## HgIn4Te3(010) slab [P2/c]
r2SCAN+rVV10 results
workfunction: 4.25 eV

## Pr3P2(131) slab [C2/m]
r2SCAN+D4 results
workfunction: 3.03 eV

## ThZn2(10-11) slab [P6/mmm]
r2SCAN+rVV10 results
workfunction: 3.45 eV

## HoIn(211) slab [Pm-3m]
r2SCAN results
workfunction: 3.37 eV